crystal	space group	case	method	remark	surface energy [J/m²]
In3Sc2Sr	P4/mmm	(101) surface, t_film = 13.8 Å	DFT (LDA)	doubtful: it includes the strain energy of another functional's geometry	1.17